Calculated properties

According to r²SCAN, anti-Ruddlesden–Popper Ca<sub>4</sub>As<sub>2</sub>O (I4/mmm) has a formation energy of -2.0 eV/atom. At the r²SCAN level, InZrN (P4/nmm) shows a formation energy of -1.1 eV/atom. At the r2SCAN+rVV10 level, Al<sub>5</sub>BiP<sub>4</sub> (P2<sub>1</sub>) shows a formation energy of -0.5 eV/atom. At the r2SCAN+rVV10 level, YSc<sub>3</sub>Te<sub>6</sub> (Fdd2) shows a formation energy of -1.5 eV/atom. At the r2SCAN+U level, Li2MnC2O7F (P-1) shows a formation energy of -1.8 eV/atom. At the r²SCAN level, BaTaAg (P-3m1) shows a formation energy of 0.1 eV/atom. At the r2SCAN+rVV10 level, YCu3Sb3 (P4/nmm) shows a formation energy of -0.3 eV/atom. At the rev-vdW-DF2 level, Sn<sub>2</sub>Te<sub>2</sub>S (R-3m) shows a formation energy of -0.3 eV/atom. According to r2SCAN+rVV10, SnSe<sub>7</sub> (P-3m1) has a formation energy of 0.0 eV/atom. According to r²SCAN, Hf<sub>2</sub>Mn<sub>4</sub>Zn<sub>3</sub>C<sub>3</sub> (C2/m) has a formation energy of -0.3 eV/atom. According to r2SCAN+rVV10, PNO<sub>5</sub> (I-4) has a formation energy of -1.1 eV/atom. According to r2SCAN+rVV10, Y<sub>2</sub>ZnNiSe<sub>5</sub> (P1) has a formation energy of -1.4 eV/atom. At the r2SCAN+U level, MgNiO<sub>2</sub> (R-3m) shows a formation energy of -2.1 eV/atom. At the r²SCAN level, Zr<sub>3</sub>TaRu<sub>4</sub>B<sub>8</sub> (Pm) shows a formation energy of -0.7 eV/atom. At the r2SCAN+rVV10 level, GeO (Pmn21) (no spin) shows a formation energy of -1.2 eV/atom. In experiments on GeO (phase not stated), the formation enthalpy is -262 kJ/mol (298 K). At the r2SCAN+rVV10 level, Li<sub>2</sub>C<sub>2</sub>O<sub>4</sub>·6H<sub>2</sub>O (P-1) shows a formation energy of -1.3 eV/atom.